{"compound": "CoNi2Si6 (11-20) surface", "space_group": "P-3m1, #164", "system": "thickness t = 7.6 Å", "method": "GGA-PBE", "E_surf [J m-2]": 1.32}
{"compound": "Zn7InS8", "space_group": "P3m1, #156", "system": "large pair separation", "method": "HSE", "theoretical maximum bandgap in the neighbourhood of the Fermi energy [eV]": 1.528, "theoretical energy gap between occupied and unoccupied states [eV]": 0.975}